First-principles data

formula, symmetry, system, method, result
α-quartz SiO₂, P3₂21, As_Si-V_O associate, PBE0, binding energy Eb (positive if bound) for As_Si× + V_O× -> (As_Si–V_O)× 2.25 eV; binding energy Eb (positive if bound) for As_Si′ + V_O× -> (As_Si–V_O)′ 1.19 eV
monoclinic HfO₂, -, C_O-Si_Hf associate, r²SCAN, binding energy Eb (positive if bound) for C_O•••• + Si_Hf× -> (C_O–Si_Hf)•••• 2.87 eV; binding energy Eb (positive if bound) for C_O••• + Si_Hf× -> (C_O–Si_Hf)••• 2.89 eV; binding energy Eb (positive if bound) for C_O•• + Si_Hf× -> (C_O–Si_Hf)•• 3.09 eV; binding energy Eb (positive if bound) for C_O′′ + Si_Hf× -> (C_O–Si_Hf)′′ 1.30 eV
monoclinic ZrO2, P21/c, Cl on O's site next to F on O's site, PBE0, binding energy Eb (positive if bound) for Cl_O• + F_O• -> (Cl_O–F_O)•• 0.03 eV; binding energy Eb (positive if bound) for Cl_O× + F_O• -> (Cl_O–F_O)• 0.19 eV; binding energy Eb (positive if bound) for Cl_O× + F_O× -> (Cl_O–F_O)× 0.37 eV